Calculated properties

substrate-free Hf0.5Zr0.5O2 film 8 cation layers thick, cut parallel to the (110) plane of the monoclinic P21/c crystal, 1 H2O adsorbed on each side of the slab per 38 Å² cell, alternating Hf and Zr cation planes by r2SCAN+rVV10 (remark: not checked against measurements; sensitive to the arrangement of H) -> cation layer 1 effective coordination number (layers numbered from the higher-vacuum-level side) 5.9, cation layer 2 effective coordination number (layers numbered from the higher-vacuum-level side) 6.7, cation layer 3 effective coordination number (layers numbered from the higher-vacuum-level side) 6.7, cation layer 4 effective coordination number (layers numbered from the higher-vacuum-level side) 6.7, cation layer 5 effective coordination number (layers numbered from the higher-vacuum-level side) 6.7, cation layer 6 effective coordination number (layers numbered from the higher-vacuum-level side) 6.7
freestanding (101)-oriented tetragonal HfO2 (P42/nmc) thin film with a thickness of 5 cation layers, indexed with a = 3.6 Å, b = 3.6 Å, c = 5.2 Å, no adsorbates by r2SCAN+rVV10 (remark: not checked against measurements; it may have no barrier to the lower form; only metastable) -> ECN of cation layer 1 from each surface, averaged over the two sides 6.2, ECN of cation layer 2 from each surface, averaged over the two sides 7.1, ECN of cation layer 3 from each surface, averaged over the two sides 7.0
isolated slab with 8 metal-atom layers built from bulk ferroelectric Pca21 ZrO2 in the (101) orientation, polar axis c, with 1 × (3 O replaced by 2 N) on each face per 37 Å² cell, faces named by its polarization as cut by r2SCAN+rVV10 (remark: not checked against measurements; the film left that phase as it relaxed, and what it became depends on the search) -> cation layer 1 effective coordination number (layers numbered from the +P face) 4.9, cation layer 2 effective coordination number (layers numbered from the +P face) 6.1, cation layer 3 effective coordination number (layers numbered from the +P face) 6.8, cation layer 4 effective coordination number (layers numbered from the +P face) 6.5, cation layer 5 effective coordination number (layers numbered from the +P face) 6.5, cation layer 6 effective coordination number (layers numbered from the +P face) 6.6
a free-standing (001) film of 3 cation layers cut from α-PbO2-type (Pbcn) TiO2, indexed on a 4.5 × 5.5 × 4.9 Å cell, bare by r2SCAN+rVV10 (remark: not checked against measurements) -> ECN of cation layer 1 from each surface, averaged over the two sides 4.4, ECN of cation layer 2 from each surface, averaged over the two sides 5.8